{"compound": "HfSn3S4Se4", "space_group": "Cm", "method": "HSE06+D3", "mean spacing of the layers [Å]": 6.264}
{"compound": "AgCu4AuSn2", "space_group": "No. 38", "system": "Mg atom occupying an Ag lattice site, 1 out of 4", "method": "HSEsol", "density of states within about 0.4 eV of the Fermi level [states/eV per atom]": 0.205}
{"compound": "MgZnGeSiAs4", "space_group": "No. 82", "method": "r2SCANh", "calculated band gap [eV]": 1.84}
{"compound": "La2Cu2O5", "space_group": "No. 84", "method": "r2SCAN+SOC", "density of states within about 0.4 eV of the Fermi level [states/eV per atom]": 0.364}
{"compound": "Hf3Cu2Zn3", "space_group": "No. 189", "method": "OFR2", "density of states within about 0.4 eV of the Fermi level [states/eV per atom]": 0.780}
{"compound": "Sc3CoGa3Sn2", "space_group": "No. 189", "method": "DFT (PBEsol)", "bulk modulus [GPa]": 87}
{"compound": "Y2S3 (010)", "space_group": "No. 62", "system": "thickness t = 5.7 Å", "method": "MACE-MPA-0 (machine-learned potential)", "surface energy [J/m²]": 0.79}
{"compound": "thortveitite-type In2Ge2O7", "space_group": "C2/m", "system": "Bi substituting for Ge, 1 in 6", "method": "DFT-LDA", "net spin moment of the cell [μB]": 0.926, "largest spin moment on one atom [μB]": 0.212}
{"compound": "Ta4Nb3VC8", "space_group": "P2/m", "system": "neutral O interstitial, 32-atom cell, from the pure elements", "method": "SCAN+rVV10", "remark": "doubtful: it includes the strain energy of another functional's geometry", "formation energy [eV]": 1.68}
{"compound": "TaAg4", "space_group": "No. 87", "method": "r2SCAN-L", "formation energy [eV per atom]": 0.42}
{"compound": "CrHfCN", "space_group": "No. 8", "method": "DFT (PBEsol)", "largest spin moment on one atom [μB]": 1.850}
{"compound": "Zr17ZnO18", "space_group": "R3", "method": "HSE06 hybrid DFT", "density of states within about 0.4 eV of the Fermi level [states/eV per atom]": 0.204}
{"compound": "Sr2AlGaP4O16", "space_group": "C2/m", "method": "MVS", "density of states within about 0.4 eV of the Fermi level [states/eV per atom]": 0.621}
{"compound": "CoCu6Al", "space_group": "R-3m", "system": "(11-20) surface, 6.0 Å film", "method": "HSE06 hybrid DFT", "magnetic moment [μB per atom]": 0.24}
{"compound": "Ba2Ga3Ge", "space_group": "No. 191", "method": "DFT (PBEsol)", "bulk modulus [GPa]": 44}
{"compound": "Pb4S3Se", "space_group": "Cmmm", "system": "P substituting for S (site 3 of 3), 1 in 12", "method": "r2SCAN meta-GGA", "substitution energy [eV]": 2.00}
{"compound": "RuB2", "space_group": "Pmmn", "system": "(100) surface, 7.1 Å film", "method": "DFT (PBEsol)", "density of states within about 0.2 eV of the Fermi level [states/eV per atom]": 0.302}
{"compound": "Sr2IrO3 (100)", "space_group": "No. 71", "system": "thickness t = 5.5 Å", "method": "r2SCAN meta-GGA", "surface energy [J/m²]": 1.45}
{"compound": "BaSrAl2Nb2O10", "space_group": "No. 5", "method": "SevenNet-0 (machine-learned potential)", "transverse speed of sound in a polycrystal [km/s]": 3.257, "elastic Debye temperature [K]": 447.6}
{"compound": "SnGe3", "space_group": "R-3", "system": "(11-20) surface, 10.3 Å film", "method": "HSE06 hybrid DFT", "work function [eV]": 4.65}
{"compound": "ThNAt", "space_group": "P4/nmm", "method": "rVV10", "calculated band gap [eV]": 2.44}
{"compound": "PdAu4Ag3 (100)", "space_group": "No. 139", "system": "thickness t = 6.1 Å", "method": "vdW-DF-cx", "work function [eV]": 4.82}
{"compound": "Ac4Se2TeSH4", "space_group": "No. 12", "method": "HSE06 hybrid DFT", "volume [Å³ per atom]": 22.3}
{"compound": "ordered WS1.5Se0.5", "space_group": "No. 11", "method": "r2SCAN+D3(BJ)", "volume [Å³ per atom]": 18.7}